Formula & Symmetry & System & Theory & Result \\
\hline
C15 ScNi2 & - & uniaxially strained by +2% along [001], zero transverse strain & PBEsol & DOS near E_F (about ±0.2 eV) 0.743 states/eV per atom; E(ε) − E(0) 3.654 meV per atom; σ (uniaxial, tension positive) 4.302 GPa \\
Be3Cd3SeTe5 & P3m1 & - & SCAN+rVV10 & hole eff. mass (directional harmonic avg.) 0.356 m0 \\